| Compound | Symmetry | Functional | Remark | Result |
|---|---|---|---|---|
| K₂NaGaH₆ | Fm3̄m | PBEsol+D3(BJ) | - | hole mass (harmonic mean over directions) 0.691 m_e |
| PtPdS4 | C2/m | OFR2 | - | hole mass (harmonic mean over directions) 1.823 m_e |
| Ca₂CuAgTe₂F₂ | P4̄m2 | r2SCAN meta-GGA | doubtful | hole mass (harmonic mean over directions) 0.529 m_e |
| Na₂Li₂PbSb₂ | R3̄m | GGA-PBEsol | - | hole mass (harmonic mean over directions) 0.430 m_e; shear modulus (Hill average) 19.73 GPa; Young's modulus (Hill average) 48.27 GPa; elastic constant C11 58.90 GPa; elastic constant C12 15.12 GPa |
| NaLi₂Au₃C₆ | R32 | r2SCAN meta-GGA | - | hole mass (harmonic mean over directions) 1.001 m_e; shear modulus (Hill average) 20.92 GPa; Young's modulus (Hill average) 54.26 GPa; highest zone-centre vibration of the computed cell 2041 cm⁻¹; Poisson's ratio (Hill average) 0.296 |
| MgTaVO₆ | Cm | rSCAN | - | hole mass (harmonic mean over directions) 2.095 m_e |
| Na5BrI4 | I4/mmm | r2SCAN meta-GGA | - | hole mass (harmonic mean over directions) 1.029 m_e |
| CaZnSbH | R3̄m | optB88-vdW | - | hole mass (harmonic mean over directions) 0.154 m_e |